Simulation summary

1. Pt(MeCp)(CH2)(CH3)2 adsorbed on Pt(111): rev-vdW-DF2 d_min(Pt_ads-Pt_surf) 2.60 Å, shortest interfacial C–Pt bond, adsorbate C to surface Pt 2.03 Å, longest intra-adsorbate Pt-C bond length 2.32 Å, longest C–C bond in the adsorbed species 1.52 Å
2. HfO2/SiO2/Si(001), Si atom (bonded to 1 H at 1.73 Å and 4 Si at 2.33 to 2.52 Å; bonded to the added H; 7.4 Å into the Si from the Si/SiO2 interface at the channel's upper face) at interstitial H (charge -1; 7.4 Å into the Si from the Si/SiO2 interface at the channel's lower face) in a stack: PBEsol ΔSCF on HSE06 geometries (remark: atoms' shifts narrowly missed their lab check; one small model of the interface; the frozen core made Si's shifts 12% too large in test molecules) Si 2p core-level shift relative to the same atom in the defect-free structure -0.39 eV, Si 2p chemical shift due to initial-state effects, relative to the same atom in the defect-free system -0.40 eV, ΔEB^final(Si 2p), screening term only, vs. the same atom without the defect 0.01 eV
3. monoclinic HfO2 (P21/c), interstitial Ru, charge +2, spin 1, about Ci symmetry, nucleus: Hf with 7 O at 2.02 to 2.29 Å, 4.73 Å from the atom with the most spin, mean of 2 alike: HSE06 (remark: hardly checked against measurements for such a metal; the ground state is unsure; the isotropic part lacks core polarization) principal component of A(¹⁷⁷Hf) with the smallest absolute value 3.48 MHz, ¹⁷⁷Hf principal hyperfine coupling constant (middle by magnitude) 3.56 MHz, principal component of A(¹⁷⁷Hf) with the largest absolute value 5.12 MHz
4. aqueous oxidation of the Si-As bond of Si(OH)3-AsH2 (a cluster model of arsenic-doped silicon) by HO2⁻, stepwise oxidation mechanism, 3 additional explicit waters, etchant concentration 1 mol/L: PBE0-D3(BJ)/SMD//B3LYP-D4 (remark: this method missed its lab check) maximum Gibbs energy rise from the reactants or any minimum to a later transition state at 25 °C 43.2 kJ/mol, decadic logarithm of the Eyring–Polanyi rate per bond in s⁻¹ at 25 °C with etchant at 1 mol dm⁻³ 5.2